Computed values

Ir(hfac)(CO)2* → Ir(CF3C(O)CC(CF3)O)(CO)2* + H* on Ir(111) with 4.3 C2H5 nm⁻² preadsorbed (1.61 nm² cell, hfac: hexafluoroacetylacetonate) was studied in harmonic transition-state theory on r²SCAN+rVV10//rev-vdW-DF2 (remark: the same calculation in rev-vdW-DF2 missed its lab check on clean surfaces' barriers; the barrier may be too high, as the path starts above the reactants' lowest state; may be too fast, as any rise to the separated fragments isn't counted), where its log10 of the forward rate constant in s⁻¹ (200 °C) equals -0.4, its log10 of the forward rate constant in s⁻¹ (300 °C) equals 1.9 and its log10 of the forward rate constant in s⁻¹ (400 °C) equals 3.5. Within harmonic transition-state theory on optB88-vdW//rev-vdW-DF2, the reaction cyclo[CH(O)CHCH2CH2CHCH]* → cyclo[CH(O)CHCHCH2CHCH]* + H* on Rh(100) (remark: the same calculation in rev-vdW-DF2 missed its lab check on barriers) is found to have a log10 of the forward rate constant in s⁻¹ (200 °C) of 10.5, a log10 of the forward rate constant in s⁻¹ (300 °C) of 10.9, a log10 of the forward rate constant in s⁻¹ (400 °C) of 11.1 and a log10 of the backward rate constant in s⁻¹ (300 °C, per site at unit coverages) of 5.9. the reaction Ni(CH2CHCH2)(Cp)* → Ni(CH2CCH2)(Cp)* + H* on Si-terminated NiSi2(111) precovered with 5.2 CH3 per nm² (1.15 nm² cell) was studied in harmonic transition-state theory on RPBE//rev-vdW-DF2 (remark: DFT didn't follow the whole path; may be too fast, as any rise to the separated fragments isn't counted; the reactant is unbound in this method, so this means little), where its log10 of the forward rate constant in s⁻¹ (200 °C) equals -5.7, its log10 of the forward rate constant in s⁻¹ (300 °C) equals -2.3 and its log10 of the forward rate constant in s⁻¹ (400 °C) equals 0.1. Within harmonic transition-state theory on rev-vdW-DF2, the reaction Ru(C6H6)(chd)* + O* → Ru(chd)* + cyclo[CH(O)CHCHCHCHCH]* on Ru(10-11) (chd: 1,3-cyclohexadiene) (remark: this method missed its lab check on barriers; only an estimate, as no saddle converged) is found to have a log10 of the forward rate constant in s⁻¹ (200 °C, per site at unit coverages) of 2.6, a log10 of the forward rate constant in s⁻¹ (300 °C, per site at unit coverages) of 4.4 and a log10 of the forward rate constant in s⁻¹ (400 °C, per site at unit coverages) of 5.7. Within harmonic transition-state theory on RPBE//rev-vdW-DF2, Si2H6* scission to SiH3SiH2* + H* on Si-terminated CoSi2 (111) precovered by 3.4 C5H4Et (EtCp) nm⁻² (1.49 nm² cell) (remark: the layer has a lower arrangement that the search missed; the barrier may be too high, as the path starts above the reactants' lowest state; a lower path may have been missed; the reactant is unbound in this method, so this means little) is found to have a log10 of the forward rate constant in s⁻¹ (200 °C) of -19.5, a log10 of the forward rate constant in s⁻¹ (300 °C) of -14.1 and a log10 of the forward rate constant in s⁻¹ (400 °C) of -10.3. Within harmonic transition-state theory on optB88-vdW//rev-vdW-DF2, AlI2* + CuCl* -> AlClI2* + Cu* on Al/Cu-terminated η2 CuAl (001) (lattice parameters b < c < a) (remark: the same calculation in rev-vdW-DF2 missed its lab check on barriers) is found to have a log10 of the forward rate constant in s⁻¹ (200 °C, per site at unit coverages) of 8.5, a log10 of the forward rate constant in s⁻¹ (300 °C, per site at unit coverages) of 9.2, a log10 of the forward rate constant in s⁻¹ (400 °C, per site at unit coverages) of 9.7 and a log10 of the backward rate constant in s⁻¹ (300 °C, per site at unit coverages) of 9.9. the reaction SiH3Cl* → SiH3* + Cl* on Si-terminated tetragonal MoSi2(112) precovered with 16.9 F per nm² (1.24 nm² cell) was studied in harmonic transition-state theory on RPBE//rev-vdW-DF2 (remark: the surface itself rearranges; the layer has a lower arrangement that the search missed; may include a further rebuilding of the surface; the reactant is unbound in this method, so this means little), where its log10 of the forward rate constant in s⁻¹ (200 °C) equals -28.9, its log10 of the forward rate constant in s⁻¹ (300 °C) equals -21.9 and its log10 of the forward rate constant in s⁻¹ (400 °C) equals -17.0. Within harmonic transition-state theory on rev-vdW-DF2, CH2CH* → C2H2* + H* on Al-precovered Al/Rh-terminated RhAl(110) (15.8 Al/nm²) (1.01 nm² cell) (remark: this method missed its lab check on clean surfaces' barriers; the surface itself rearranges) is found to have a log10 of the forward rate constant in s⁻¹ (200 °C) of 4.5, a log10 of the forward rate constant in s⁻¹ (300 °C) of 6.0, a log10 of the forward rate constant in s⁻¹ (400 °C) of 7.1 and a log10 of the backward rate constant in s⁻¹ (300 °C, per site at unit coverages) of 6.8. Within harmonic transition-state theory on RPBE//rev-vdW-DF2, TiF4(ads) → TiF3(ads) + F(ads) on C54 TiSi2(111) (Si termination, CH3 precoverage 8.8 nm⁻²) (1.36 nm² cell) (remark: the surface itself rearranges; the layer rearranges into a higher form than its reference, and a lower one may exist; may include a further rebuilding of the surface; DFT didn't follow the whole path; may be too fast, as any rise to the separated fragments isn't counted) is found to have a log10 of the forward rate constant in s⁻¹ (200 °C) of -15.5, a log10 of the forward rate constant in s⁻¹ (300 °C) of -10.9, a log10 of the forward rate constant in s⁻¹ (400 °C) of -7.7 and a log10 of the reaction probability per collision from the gas (300 °C, if the layer doesn't block it) of -26.7. the dissociation of surface-bound SiH3N(C(CH3)(NCH3))(CH3) into surface-bound SiH2N(C(CH3)(NCH3))(CH3) and H on Ni/Si-terminated NiSi(010) (axes b < a < c) was studied in harmonic transition-state theory on r²SCAN+rVV10//rev-vdW-DF2 (remark: the same calculation in rev-vdW-DF2 missed its lab check on barriers; it probably has a faster way to split), where its log10 of the forward rate constant in s⁻¹ (200 °C) equals 12.3, its log10 of the forward rate constant in s⁻¹ (300 °C) equals 12.3, its log10 of the forward rate constant in s⁻¹ (400 °C) equals 12.3, its log10 of the backward rate constant in s⁻¹ (300 °C, per site at unit coverages) equals 3.4 and its log10 of the reaction probability per collision from the gas (300 °C) equals 0.0. Hf(N(CH3)2)4(NH3)* → Hf(N(CH3)2)4* + NH3* over Hf/N-terminated HfN(100) was studied in harmonic transition-state theory on rev-vdW-DF2 (remark: this method missed its lab check on barriers), where its log10 of the forward rate constant in s⁻¹ (200 °C) equals 10.3, its log10 of the forward rate constant in s⁻¹ (300 °C) equals 11.0, its log10 of the forward rate constant in s⁻¹ (400 °C) equals 11.5 and its log10 of the backward rate constant in s⁻¹ (300 °C, per site at unit coverages) equals 1.9. Within harmonic transition-state theory on rev-vdW-DF2, the reaction WF6* → WF5* + F* on Si-terminated tetragonal WSi2(112) precovered with 14.5 F per nm² (1.24 nm² cell) (remark: this method missed its lab check on clean surfaces' barriers; the surface itself rearranges; the layer rearranges into a lower form than its reference; the barrier may be too high, as the path starts above the reactants' lowest state; counts from the reactant's rearranged layer; the top may be too high, as its layer is in a higher form than the reactant's; may include a further rebuilding of the surface; no saddle, and the path may rise further; may be too fast, as any rise to the separated fragments isn't counted) is found to have a log10 of the forward rate constant in s⁻¹ (200 °C) of -0.7, a log10 of the forward rate constant in s⁻¹ (300 °C) of 1.7 and a log10 of the forward rate constant in s⁻¹ (400 °C) of 3.4. the reaction Mo((CH3)3CN)2Cl2* + Al* → Mo((CH3)3CN)2Cl* + AlCl* on Mo(110) precovered with 14.3 Al per nm² (1.75 nm² cell) was studied in harmonic transition-state theory on RPBE//rev-vdW-DF2 (remark: an adsorbed state may be short-lived; it may split as it lands; may be too fast, as any rise to the separated fragments isn't counted), where its log10 of the forward rate constant in s⁻¹ (200 °C, per site at unit coverages) equals 9.3, its log10 of the forward rate constant in s⁻¹ (300 °C, per site at unit coverages) equals 10.0 and its log10 of the forward rate constant in s⁻¹ (400 °C, per site at unit coverages) equals 10.4. the reaction Al(CH3CH(CH2)CH3)(acac)* → Al(CH3CH(CH2)CH3)* + acac* on Al/Cu-terminated θ-CuAl2(101) (acac: acetylacetonate) was studied in harmonic transition-state theory on r²SCAN+rVV10//rev-vdW-DF2 (remark: the same calculation in rev-vdW-DF2 missed its lab check on barriers), where its log10 of the forward rate constant in s⁻¹ (200 °C) equals 0.6, its log10 of the forward rate constant in s⁻¹ (300 °C) equals 3.1, its log10 of the forward rate constant in s⁻¹ (400 °C) equals 4.9 and its log10 of the backward rate constant in s⁻¹ (300 °C, per site at unit coverages) equals 7.0. Within harmonic transition-state theory on RPBE//rev-vdW-DF2, Si2Cl6* → SiCl2SiCl3* + Cl* on the Si-terminated Mo3Si(110) surface with 3.0 PF3/nm² preadsorbed (1.35 nm² cell) (remark: the layer rearranges into a higher form than its reference, and a lower one may exist; may be too fast, as any rise to the separated fragments isn't counted; the reactant is unbound in this method, so this means little) is found to have a log10 of the forward rate constant in s⁻¹ (200 °C) of -6.7, a log10 of the forward rate constant in s⁻¹ (300 °C) of -3.5 and a log10 of the forward rate constant in s⁻¹ (400 °C) of -1.3. the reaction Zn(C2H5)* + PtF6* → Zn(C2H5)F* + PtF5* on Pt(111) was studied in harmonic transition-state theory on rev-vdW-DF2 (remark: this method missed its lab check on barriers; the path may rise further; a lower minimum lies just before the saddle; only an estimate, as no saddle converged; further bonds break past the saddle), where its log10 of the forward rate constant in s⁻¹ (200 °C, per site at unit coverages) equals 13.0, its log10 of the forward rate constant in s⁻¹ (300 °C, per site at unit coverages) equals 13.1 and its log10 of the forward rate constant in s⁻¹ (400 °C, per site at unit coverages) equals 13.1. CHCC(ads) → CH(ads) + C2(ads) on ScSi(010) (Sc/Si termination, cell axes c < a < b) was studied in harmonic transition-state theory on RPBE//rev-vdW-DF2, where its log10 of the forward rate constant in s⁻¹ (200 °C) equals -2.7, its log10 of the forward rate constant in s⁻¹ (300 °C) equals -0.1, its log10 of the forward rate constant in s⁻¹ (400 °C) equals 1.8 and its log10 of the backward rate constant in s⁻¹ (300 °C, per site at unit coverages) equals 2.4. the reaction Al(MeCp)I2* → Al(MeCp)I* + I* on Al-terminated D023-ZrAl3(110) was studied in harmonic transition-state theory on optB88-vdW//rev-vdW-DF2 (remark: the same calculation in rev-vdW-DF2 missed its lab check on barriers), where its log10 of the forward rate constant in s⁻¹ (200 °C) equals 11.7, its log10 of the forward rate constant in s⁻¹ (300 °C) equals 11.9, its log10 of the forward rate constant in s⁻¹ (400 °C) equals 12.0, its log10 of the backward rate constant in s⁻¹ (300 °C, per site at unit coverages) equals 8.9 and its log10 of the reaction probability per collision from the gas (300 °C) equals 0.0. the surface reaction MoBr4* + SiH3* ⟶ MoBr3* + SiH3Br* on the Si-terminated Mo5Si3(110) slab was studied in harmonic transition-state theory on rev-vdW-DF2 (remark: this method missed its lab check on barriers; close to its periodic image, so may depend on the cell's size), where its log10 of the forward rate constant in s⁻¹ (200 °C, per site at unit coverages) equals 0.0, its log10 of the forward rate constant in s⁻¹ (300 °C, per site at unit coverages) equals 2.2, its log10 of the forward rate constant in s⁻¹ (400 °C, per site at unit coverages) equals 3.7 and its log10 of the backward rate constant in s⁻¹ (300 °C, per site at unit coverages) equals -7.9. SiHCl3* → SiHCl2* + Cl* on Si-terminated IrSi(011) (b < a < c) with 5.1 F nm⁻² preadsorbed (1.57 nm² cell) was studied in harmonic transition-state theory on r²SCAN+rVV10//rev-vdW-DF2 (remark: the same calculation in rev-vdW-DF2 missed its lab check on clean surfaces' barriers; the saddle has no imaginary mode on a rigid slab; the saddle is mainly another motion than the bond's breaking), where its log10 of the forward rate constant in s⁻¹ (200 °C) equals 0.3, its log10 of the forward rate constant in s⁻¹ (300 °C) equals 2.2, its log10 of the forward rate constant in s⁻¹ (400 °C) equals 3.6, its log10 of the backward rate constant in s⁻¹ (300 °C, per site at unit coverages) equals -2.6 and its log10 of the reaction probability per collision from the gas (300 °C, if the layer doesn't block it) equals -9.2. Within harmonic transition-state theory on rev-vdW-DF2, the dissociation of adsorbed AlCl3 into adsorbed AlCl2 and Cl on the Al/Ru-terminated RuAl(110) surface (remark: this method missed its lab check on barriers; it probably has a faster way to split) is found to have a log10 of the forward rate constant in s⁻¹ (200 °C) of 11.6, a log10 of the forward rate constant in s⁻¹ (300 °C) of 11.8, a log10 of the forward rate constant in s⁻¹ (400 °C) of 11.9, a log10 of the backward rate constant in s⁻¹ (300 °C, per site at unit coverages) of 11.6 and a log10 of the reaction probability per collision from the gas (300 °C) of 0.0. SiH2Cl2(a) → SiHCl2(a) + H(a) on Si-terminated TaSi2(10-12) predosed to a coverage of 6.5 I atoms/nm² (1.53 nm² cell) was studied in harmonic transition-state theory on rev-vdW-DF2 (remark: this method missed its lab check on clean surfaces' barriers; the surface itself rearranges; an adsorbed state may be short-lived; it may split as it lands; the barrier may be too high, as the path starts above the reactants' lowest state; the layer rearranges into a higher form than its reference, and a lower one may exist; the search may have missed a lower arrangement of the layer), where its log10 of the forward rate constant in s⁻¹ (200 °C) equals -15.9, its log10 of the forward rate constant in s⁻¹ (300 °C) equals -11.0 and its log10 of the forward rate constant in s⁻¹ (400 °C) equals -7.7. the Al(C2H5)3* → Al(C2H5)2* + C2H5* step on a mixed Al/Ir-terminated IrAl(110) slab carrying 2.9 co-adsorbed PF3 per nm² (1.02 nm² cell) was studied in harmonic transition-state theory on optB88-vdW//rev-vdW-DF2 (remark: the same calculation in rev-vdW-DF2 missed its lab check on clean surfaces' barriers; a bond is so stretched that an adsorbate may be little more than its pieces; an adsorbed state may be short-lived; it may split as it lands; the barrier may be far too high, as the path may not begin at the reactant's lowest pose; the saddle has no imaginary mode on a rigid slab; may be too fast, as any rise to the separated fragments isn't counted), where its log10 of the forward rate constant in s⁻¹ (200 °C) equals 8.9, its log10 of the forward rate constant in s⁻¹ (300 °C) equals 9.5 and its log10 of the forward rate constant in s⁻¹ (400 °C) equals 10.0. the dissociation of adsorbed SiClF2 into adsorbed SiClF and F on the Si/Ti-terminated Ti5Si3(0001) surface was studied in harmonic transition-state theory on r²SCAN+rVV10//rev-vdW-DF2 (remark: the same calculation in rev-vdW-DF2 missed its lab check on barriers; run without spin, with rev-vdW-DF2's change with spin added; the program warned about an electronic state; no saddle was found on the path), where its log10 of the forward rate constant in s⁻¹ (200 °C) equals 7.1, its log10 of the forward rate constant in s⁻¹ (300 °C) equals 8.3, its log10 of the forward rate constant in s⁻¹ (400 °C) equals 9.2 and its log10 of the backward rate constant in s⁻¹ (300 °C, per site at unit coverages) equals -0.3.